* TiSiC2 (space group P3m1), (11-20) surface, 6.5 Å film: PBEsol mean distance to the nearest neighbour 1.866 Å, distance between the film's outermost nuclei 5.095 Å, shortest distance between two atoms 1.795 Å
* ordered InP<sub>0.5</sub>As<sub>0.5</sub> (space group P3m1), (11-20) slab, 8.4-Å-thick slab: PBEsol mean distance to the nearest neighbour 2.543 Å, distance between the film's outermost nuclei 7.007 Å, shortest distance between two atoms 2.496 Å
* LaCuOTe (space group P4/nmm), (100) surface, 8.3 Å film: PBEsol mean distance to the nearest neighbour 2.392 Å, distance between the film's outermost nuclei 6.515 Å, shortest distance between two atoms 2.210 Å
* yttrium indium nitride Y<sub>4</sub>InN<sub>5</sub> (space group Immm), (010) slab, 7.3-Å-thick slab: PBEsol mean distance to the nearest neighbour 2.342 Å, distance between the film's outermost nuclei 4.799 Å, shortest distance between two atoms 2.310 Å
* zirconium molybdenum nitride ZrMoN<sub>2</sub> (space group P-6m2), (11-20) slab, 5.9-Å-thick slab: PBEsol mean distance to the nearest neighbour 2.078 Å, distance between the film's outermost nuclei 4.586 Å, shortest distance between two atoms 1.988 Å
* hafnium zirconium niobium nitride HfZrNbN<sub>3</sub> (space group I4mm), (110) slab, 6.7-Å-thick slab: PBEsol mean distance to the nearest neighbour 2.159 Å, distance between the film's outermost nuclei 4.695 Å, shortest distance between two atoms 2.017 Å
* Heusler LiPd<sub>2</sub>Ge (space group Fm-3m), (110) slab, 8.5-Å-thick slab: PBEsol mean distance to the nearest neighbour 2.528 Å, distance between the film's outermost nuclei 7.184 Å, shortest distance between two atoms 2.472 Å
* magnesium copper zinc oxide MgCuZnO<sub>3</sub> (space group P3m1), (11-20) slab, 8.0-Å-thick slab: PBEsol mean distance to the nearest neighbour 1.894 Å, distance between the film's outermost nuclei 6.522 Å, shortest distance between two atoms 1.814 Å
* orthorhombic BaCl<sub>2</sub> (space group Pnma), (010) slab, 4.7-Å-thick slab: PBEsol mean distance to the nearest neighbour 3.016 Å, distance between the film's outermost nuclei 3.068 Å, shortest distance between two atoms 3.015 Å
* GaAlSbBi (space group R3m), (11-20) surface, 9.0 Å film: PBE mean distance to the nearest neighbour 2.712 Å, distance between the film's outermost nuclei 7.542 Å, shortest distance between two atoms 2.684 Å
* magnesium zirconium antimonide MgZrSb<sub>2</sub> (space group R-3m), (11-20) slab, 6.0-Å-thick slab: PBEsol mean distance to the nearest neighbour 2.868 Å, distance between the film's outermost nuclei 4.462 Å, shortest distance between two atoms 2.816 Å
* lithium hafnium oxide Li<sub>2</sub>HfO<sub>3</sub> (space group C2/m), (100) slab, 9.3-Å-thick slab: LDA mean distance to the nearest neighbour 1.985 Å, distance between the film's outermost nuclei 7.363 Å, shortest distance between two atoms 1.872 Å